Calculated properties

## bare Ge(100), with buckled dimers (p(2×2)), recoil ejection of Ge from the surface, kick along the outward normal to the Ge atom, which has 3 Ge-Ge bonds to the surface and is outermost, 1.28 nm² cell at 0 K, one trajectory after a recoil of 6.674 eV
r2SCAN molecular dynamics results
surface-normal KE of Ge (t = 13.92 fs): 5.85 eV
surface-normal KE of Ge (t = 25.88 fs): 4.55 eV
surface-normal KE of Ge (t = 42.75 fs): 3.03 eV
surface-normal KE of Ge (t = 63.22 fs): 2.09 eV
surface-normal KE of Ge (t = 82.89 fs): 1.59 eV
surface-normal KE of Ge (t = 109.53 fs): 1.15 eV